crystal & system & method & remark & mean Cl-Ru ICOHP for added Cl bonded to 3 Ru [eV] & ICOBI bond index of the Cl–Ru bonds, averaged over added Cl with Ru coordination number 3 \\
\hline
ruthenium (10$\bar{1}$0) surface, bare before adsorption, with 13.1 × 10¹⁴ Cl atoms/cm² adsorbed & 0.92 nm² surface cell & r²SCAN+rVV10 & a rebuilt layer, which a real surface needn't reach; from a provisional projection; r2SCAN+rVV10's magnetism here may be an artefact & -1.93 & 0.27 \\